| Compound | Symmetry | Case | Theory | Remark | Conduction-band effective mass [mₑ] |
|---|---|---|---|---|---|
| Ba2Bi2O5 | P2_1/c | -0.75% uniaxial strain along [010] | DFT (LDA) | - | 0.59 |
| BaSrHfS4 | Cmmm | +1% biaxial strain in the (001) plane | DFT-PBEsol | doubtful | 0.23 |
| Mg2ZrTiNi4Bi4 | I-4 | - | DFT-PBEsol | doubtful: the gap is so narrow that the bands may be inverted | 1.02 |
| Na2LaSbTe3S | Pm | - | AM05 | doubtful | 0.26 |
| YInS2 | R-3m | - | DFT-r2SCAN | - | 1.06 |
| AgAlSe2O8 | C2/m | - | DFT-PBEsol | - | 0.46 |
| Sr2Ni3O8 | C2/m | - | DFT-PBEsol | - | 2.39 |
| Cs4Pd2Te3Se | Cmc21 | Cm order with 50% unlike pairs | DFT-r2SCAN | - | 0.72 |
| C23H6F10O2S2 | P-1 | - | rVV10 | doubtful | 7.14 |
| orthorhombic MgSiN2 | Pna2_1 | +1.6% uniaxial strain along [001], other dimensions held | TASK | - | 0.37 |
| SrBi2S4 | R-3m | - | LDA (VWN) | - | 0.27 |
| AgZnGaS3 | Cm | +2% biaxial strain in the (001) plane | DFT-PBEsol | - | 0.14 |